Calculations on Cu2CdSiTeSe3 (space group Cm) with r2SCAN yield a shear modulus μ of 25 GPa and an E-modulus of 67 GPa.
Calculations on Co4P3Si (space group #6) with r2SCAN yield a shear modulus μ of 129 GPa and an E-modulus of 320 GPa.